According to DFT-PBEsol, NiCuAl2 (11-20) (space group R3m) (film 5.5 angstroms in thickness) has a γ_surf of 1.5 J/m².
At the r2SCAN+D4 level, the (010) surface of LiCaGaN2 (space group P21/c) (6.9 Å film) shows a γ_surf of 1.6 J/m².
At the DFT (LDA) level, AuAl (100) (space group Pnma) (film 15.5 angstroms in thickness) (remark: doubtful: it includes the strain energy of another functional's geometry) shows a γ_surf of 1.4 J/m².
At the DFT (r2SCAN) level, TaNb2Mo3 (110) (space group Amm2) (film 7.8 angstroms in thickness) shows a γ_surf of 3.0 J/m².
At the DFT (r2SCAN) level, Ba2CoB2O6 (100) (space group C2/m) (film 12.5 angstroms in thickness) (remark: not the ground state) shows a γ_surf of 0.7 J/m².
At the r2SCAN+SOC level, YTaN2 (010) (space group Pnma) (film 8.0 angstroms in thickness) (remark: doubtful: it includes the strain energy of another functional's geometry) shows a γ_surf of 2.1 J/m².
At the MACE-MPA-0 (machine-learned potential) level, the (100) surface of CaFePN (space group P4/nmm) (7.3 Å film) shows a γ_surf of 1.6 J/m².
According to HISS, SrHN (001) (space group Cmcm) (film 13.6 angstroms in thickness) (remark: doubtful: it includes the strain energy of another functional's geometry) has a γ_surf of 0.3 J/m².
According to DFT (r2SCAN), the (11-20) surface of Rb2AgRhCl6 (space group P-3m1) (10.4 Å film) has a γ_surf of 0.2 J/m².
At the DFT-PBEsol level, TiPt2Ga (10-10) (space group P63/mmc) (film 10.9 angstroms in thickness) shows a γ_surf of 2.4 J/m².
According to PET-OMAD-S (machine-learned potential), Au5Cu2 (001) (space group C2/c) (film 7.3 angstroms in thickness) (remark: doubtful: the cells may differ in a second way, such as a distortion that only some of them made, so their differences needn't come from the stated change) has a γ_surf of 1.2 J/m².
At the DFT (LDA) level, CdZnS2 (110) (space group Pmc21) (film 3.4 angstroms in thickness) (remark: doubtful: it includes the strain energy of another functional's geometry) shows a γ_surf of 0.5 J/m².